[r2SCAN+rVV10 with HSE06 band edges] Fm-3m TaN(100) on P4/nmm LiOH(001) (remark: this method failed a lab check: a barrier's change between two metals on one substrate): electron injection barrier = 1.12 eV, hole injection barrier = 5.07 eV
[r2SCAN+rVV10 with HSE06 band edges] body-centered cubic W(100) contact on hexagonal GaN(10-10) (remark: this method failed a lab check: a barrier's change between two metals on one substrate): electron injection barrier = 1.15 eV, hole injection barrier = 2.05 eV [observed: W on GaN: Schottky barrier for electrons = 0.68 eV (298 K, recessed anode on AlGaN/GaN diode, metal contacts GaN channel sidewall, I-V)]
[r2SCAN with HSE06 band edges] Er/Si(001) Schottky junction (remark: this method failed a lab check: a barrier's change between two contacts on one III–V crystal; this method failed a lab check: a barrier's change between two nitrides or other such compounds on Si or Ge; 4f levels left out): electron injection barrier = 0.0251 eV, hole injection barrier = 1.09 eV [observed: Er on Si: Schottky barrier for electrons = 0.39 eV (n-type; contact is a silicide of the listed metal), Schottky barrier for holes = 0.68 eV (p-type Si)]
[r2SCAN with HSE06 band edges] Hf3Si2/BeTe(110) Schottky junction (remark: this method failed a lab check: a barrier's change between two contacts on one III–V crystal; this method failed a lab check: a barrier's change between two nitrides or other such compounds on Si or Ge): electron injection barrier = 1.66 eV, hole injection barrier = 0.745 eV
[r2SCAN+rVV10 with HSE06 band edges] Pm-3m HoRh(111) on Fm-3m Rb2O(111) (remark: this method failed a lab check: a barrier's change between two metals on one substrate; 4f levels left out): electron injection barrier = -0.0503 eV, hole injection barrier = 2.80 eV
[r2SCAN with HSE06 band edges] In on InAs(110) (remark: this method failed a lab check: a barrier's change between two contacts on one III–V crystal; this method failed a lab check: a barrier's change between two nitrides or other such compounds on Si or Ge): electron injection barrier = -0.298 eV, hole injection barrier = 0.547 eV
[r2SCAN with HSE06 band edges] PtGe2/Si(001) Schottky junction: electron injection barrier = 0.720 eV, hole injection barrier = 0.399 eV
[r2SCAN+rVV10 with HSE06 band edges] cubic TiIr3(110) contact on cubic GaP(110) (remark: this method failed a lab check: a barrier's change between two metals on one substrate): electron injection barrier = 1.24 eV, hole injection barrier = 0.975 eV